Simulation summary

rhombohedral BiSb3Se4Te2 (space group R3m, #160) | MVS | harmonic average of the effective mass of holes over crystal directions: 0.351 m_e